Computed values

Ca3Zn4Ga2 in C2/m / r2SCAN meta-GGA / N_3d(E_F) of Ca in states/(eV·Ca atom) 0.56 / N_3d(E_F) of Zn in states/(eV·Zn atom) 0.009 / N_4s(E_F) of Ga in states/(eV·Ga atom) 0.026 / N_4p(E_F) of Ga in states/(eV·Ga atom) 0.42
orthorhombic TiV2Sn in Ama2 / r2SCAN meta-GGA / N_3d(E_F) of Ti in states/(eV·Ti atom) 1.08 / N_3d(E_F) of V in states/(eV·V atom) 0.81 / N_5s(E_F) of Sn in states/(eV·Sn atom) 0.012 / N_5p(E_F) of Sn in states/(eV·Sn atom) 0.11
orthorhombic Ti6Co5Rh in Immm / r2SCAN meta-GGA / N_3d(E_F) of Ti in states/(eV·Ti atom) 0.87 / N_3d(E_F) of Co in states/(eV·Co atom) 0.22 / N_4d(E_F) of Rh in states/(eV·Rh atom) 0.16
Sc4Pd2In5 in P2/m / r2SCAN meta-GGA / N_3d(E_F) of Sc in states/(eV·Sc atom) 0.89 / N_4d(E_F) of Pd in states/(eV·Pd atom) 0.11 / N_5s(E_F) of In in states/(eV·In atom) 0.044 / N_5p(E_F) of In in states/(eV·In atom) 0.34